First-principles data

Compound	Symmetry	Functional	In 5s orbital occupancy per atom	Indium 5s band centre (filled states only, Fermi level at zero) [eV]	In 5p orbital occupancy per atom	Indium 5p band centre (filled states only, Fermi level at zero) [eV]
tetragonal Eu<sub>3</sub>Co<sub>2</sub>In<sub>15</sub>	P4/mbm	r2SCAN meta-GGA	1.1	-5.45	1.9	-3.27